Computed values

| Formula | Symmetry | Case | Theory | Remark | Formation energy [eV/atom] |
|---|---|---|---|---|---|
| TiNbRu$_{4}$Al$_{2}$ | R$\bar{3}$m, #166 | - | DFT (LDA) | - | -0.70 |
| Sc$_{2}$TaNbO$_{8}$ | P2, #3 | - | DFT-PBEsol | - | -3.24 |
| tungsten sulfoselenide (WSeS) | C2/m, #12 | isolated sheet, 1 layer | PET-OMAD-S+D3(BJ) (machine-learned potential) | - | -0.64 |
| Ti$_{2}$GaSeS$_{2}$ | C2, #5 | - | MACE-MPA-0 (machine-learned potential) | - | -0.79 |
| BaSrTiSnO$_{6}$ | F$\bar{4}$3m, #216 | - | DFT-r2SCAN | doubtful: it includes the strain energy of another functional's geometry | -2.97 |
| HfNiGe2 | Pmn21 | - | PET-OMat-S (machine-learned potential) | - | -0.36 |
| MgSc2Ga2 | P4/mbm | - | DFT-r2SCAN | - | -0.58 |
| CaMgSiCO6 | R3 | - | revTPSS | doubtful: it includes the strain energy of another functional's geometry | -2.38 |